{"compound": "aqueous cleavage of the Si-Si bond of Si(OH)-Si across the dimer of a nine-atom cage cut from Si(100) and capped with H (a cluster model of silicon) by HF", "system": "associative attack at 1 molar etchant, with 3 more water molecules included explicitly", "method": "ωB97M-V/C-PCM//B3LYP-D4", "remark": "this method missed its lab check; in ωB97M-V/SMD it lies below a neighboring minimum, so is no barrier from that side", "Gibbs energy of the first transition state relative to the separated reactants (Si-F forms and 2 H transfers, 25 °C) [kJ/mol]": 61.9}
{"compound": "the aqueous cleavage of the Ge-O bond of GeH2(SiH3)-OH (a cluster model of SiGe) by F⁻", "system": "3 further explicit waters, etchant at 1 mol/L, associative path", "method": "ωB97M-V/SMD//B3LYP-D4", "remark": "this method missed its lab check; no saddle was found, so a constrained structure stands in for it", "Gibbs energy of the first transition state relative to the separated reactants (Ge-F forms, 25 °C) [kJ/mol]": 44.6, "Gibbs energy of the third transition state relative to the separated reactants (Ge-O breaks, 25 °C) [kJ/mol]": 84.1}
{"compound": "cleavage of the Ge–Ge bond in Ge(GeH3)(OH)2-GeH3 (Ge cluster model) by HF in aqueous solution", "system": "associative attack at 1 molar etchant, with 3 more water molecules included explicitly", "method": "r²SCAN-D4/SMD//B3LYP-D4", "remark": "this method missed its lab check; in ωB97M-V/SMD it lies below a neighboring minimum, so is no barrier from that side", "Gibbs energy of the first transition state relative to the separated reactants (Ge-F forms and 2 H transfers, 25 °C) [kJ/mol]": 44.8}
{"compound": "Si–Cl bond cleavage in SiH3-Cl by H2O in aqueous solution", "system": "extra explicit H2O: 3, medium: pure water, mechanism: associative", "method": "DLPNO-CCSD(T)/CBS//B3LYP-D4 plus ωB97M-V/SMD solvation", "remark": "this method missed its lab check; no saddle was found, so a constrained structure stands in for it", "Gibbs energy of the first transition state relative to the separated reactants (Si-O forms, 25 °C) [kJ/mol]": 22.0}